W₂Mo₂Se₃Te₅ (Pm, No. 6), As_Te center (site 3 of 5), sublattice concentration 1/10 by GGA-PBE (remark: doubtful: it includes the strain energy of another functional's geometry) → ΔE_sub 0.47 eV
K₂TaBiO₆ (potassium tantalum bismuth oxide) (Fm3̄m, No. 225), F_O center, sublattice concentration 1/18 by SevenNet-l3i5 (machine-learned potential) → ΔE_sub -2.11 eV
cubic barium stannate, In_Sn center, sublattice concentration 1/8 by LDA (remark: doubtful: it includes the strain energy of another functional's geometry) → ΔE_sub 2.16 eV
Hf₂Zr₂CN₃ (R3̄m, No. 166), Ta_Zr center, sublattice concentration 1/8 by r²SCAN → ΔE_sub 1.93 eV
wurtzite ZnS (P63mc), Cl substituting for S, 1 in 18 by RPBE (remark: doubtful: it includes the strain energy of another functional's geometry) → ΔE_sub 1.60 eV
NbMoSe2Te2 (P-6m2), As substituting for Te, 1 in 8 by SevenNet-l3i5 (machine-learned potential) (remark: doubtful: it includes the strain energy of another functional's geometry) → ΔE_sub 0.07 eV
FeB-type TiSi (Pnma), Ge substituting for Si, 1 in 16 by GGA-PBE (remark: doubtful: it includes the strain energy of another functional's geometry) → ΔE_sub 0.48 eV
Ti₄CdAlC₂ (titanium cadmium aluminum carbide) (P6̄m2, No. 187), Fe_Al center, sublattice concentration 1/4 by GGA-PBEsol (remark: doubtful: it includes the strain energy of another functional's geometry) → ΔE_sub 2.13 eV